Simulation summary

DFT-HSE06 gives interstitial O near the interface of amorphous HfO2 on amorphous InGa3Zn2O8 (3.4 Å into the amorphous HfO2 from interface 2, bonded to 2 Hf + 1 O at charge +2, bonded to 3 Hf at charge -2) (remark: one site in one model; the defect moves or rebonds away from this site; its depth differs with its charge) a net spin moment (charge state -2) of 0.00 μB, a length of the O atom's shortest bond, to Hf (charge state -2) of 1.998 Å and an intrinsic atomic orbital (IAO) charge of the O atom (charge state -2) of -0.76 e.